First-principles data

We ran r2SCAN meta-GGA on intermetallic MnNi5 (space group Cmmm) (remark: the crystal is unstable) and found that its energy liberated by reaction with solid Al is 1.76 eV per Al atom.

When europium osmium silicide (EuOsSi2) (space group P21/m) is calculated with r2SCAN meta-GGA, the energy liberated by reaction with solid Al is 0.48 eV per Al atom and the first-step mass gain due to Al uptake is 13.5 %.